| formula | case | method | remark | areal density of contacts from the film's Mg to the electrode's Pt [per nm²] | shortest length of contacts from the film's Mg to the electrode's Pt [Å] | mean length of contacts from the film's Mg to the electrode's Pt [Å] |
|---|---|---|---|---|---|---|
| shorted MIM capacitor with a wurtzite Zn₀.₆₇Mg₀.₃₃O(0001) dielectric and Pt(111) electrodes | 8 cation planes thick, ordered alloy with zigzag chains of the rarer cation, fcc Pt strained to fit the film, abrupt single-domain model, at the interface that the polarization points away from | r2SCAN+rVV10 | not checked against measurements | 11.0 | 3.14 | 3.14 |